Computed values

When an m-Hf<sub>0.5</sub>Zr<sub>0.5</sub>O<sub>2</sub> (-111) slab in vacuum (P21/c, 8 cation layers) (alternately stacked Hf and Zr planes, 2 F replacing one O at a coverage of 4 substitution(s) per 44 Å² cell on each face) is calculated with one-shot HSE06 on r2SCAN+rVV10 orbitals and geometries (remark: not checked against measurements; the k-mesh can miss a band edge), the electron affinity (EA) from the bulk conduction band minimum, higher-vacuum-level face is 5.21 eV and the bulk-referenced electron affinity (lower-vacuum-level side) is 4.90 eV.
We ran HSE06 on r2SCAN+rVV10 geometries on a free-standing (010) slab of polar orthorhombic (Pca21) HfO<sub>2</sub> with 6 cation layers (polar c axis, coverage of 1 HF per 26 Å² on each face) (remark: not checked against measurements; sensitive to the arrangement of H; the k-mesh can miss a band edge) and found that its E<sub>vac</sub> − E<sub>CBM</sub>(bulk) averaged over both faces is 2.92 eV.